Calculated properties

Task: estimate the HISS result for nitrogen incorporated in place of oxygen in an amorphous Ga-Zn-O network (Ga-to-Zn ratio of 1 to 1) (remark: a learned potential made the glass; not checked against measurements, and a related check on crystals missed).
Answer: spread (1σ) of the +1/-1 defect transition level over sites 0.32 eV and width (standard deviation) of the distribution over sites of VBM-referenced (+1/-1) transition levels 0.28 eV

Q: What does r²SCAN give for an O vacancy in amorphous In-Mg oxide (In:Mg = 5:1) (remark: a learned potential made the glass; not checked against measurements; the RPA puts such levels lower in energy; leaves out sites that trap nothing; some of its traps are shallow in r2SCAN, and may ionise in a larger cell)?
A: The spread (1σ) of the +2/0 defect transition level over sites is 0.35 eV, the site-to-site variation (standard deviation) of the +2/0 level, after any energetically favorable hop at each charge is 0.29 eV and the standard deviation among sites of the +2/0 charge transition level, both charge states confined to one site is 0.27 eV.

Q: What does HSE06 (relaxed in HSE06) give for an O vacancy holding one H in amorphous In-Sc oxide (In:Sc = 5:1) (remark: a learned potential made the glass; not checked against measurements; the RPA puts such levels lower in energy; some of its traps are shallow in r2SCAN, and may ionise in a larger cell; leaves out sites that trap nothing; at some sites another trap is over 1 eV lower)?
A: The spread (1σ) of the +1/-1 defect transition level over sites is 0.35 eV and the site-to-site variation (standard deviation) of the +1/-1 level, after any energetically favorable hop at each charge is 0.10 eV.

Q: What does HSE06 (relaxed in HSE06) give for Cl on O's site in amorphous InGaZnO4 (remark: a learned potential made the glass; not checked against measurements; some of its traps are shallow in r2SCAN, and may ionise in a larger cell)?
A: The spread (1σ) of the +1/-1 defect transition level over sites is 0.47 eV.

Task: estimate the HISS result for H at an interstitial site in amorphous Al-Sn-Zn oxide (Al:Sn:Zn = 1:2:4 at. ratio) (remark: a learned potential made the glass; not checked against measurements).
Answer: σ[ε(+1/-1)] over sites (q = -1: hydride only) 0.26 eV

Task: estimate the HSE result for oxygen vacancy in amorphous mixed Sn–Zn oxide, metal ratio Sn:Zn = 1:1 (remark: a learned potential made the glass; not checked against measurements; the RPA puts such levels lower in energy; some of its traps are shallow in r2SCAN, and may ionise in a larger cell).
Answer: spread (1σ) of the +2/0 defect transition level over sites 0.38 eV, site-to-site variation (standard deviation) of the +2/0 level, after any energetically favorable hop at each charge 0.31 eV and standard deviation among sites of the +2/0 charge transition level, both charge states confined to one site 0.25 eV

Task: estimate the HSE06 (relaxed in HSE06) result for nitrogen incorporated in place of oxygen in an amorphous In-Zn-O network (In-to-Zn ratio of 1 to 2) (remark: a learned potential made the glass; not checked against measurements, and a related check on crystals missed).
Answer: spread (1σ) of the +1/0 defect transition level over sites 0.40 eV and width (standard deviation) of the distribution over sites of VBM-referenced (+1/0) transition levels 0.41 eV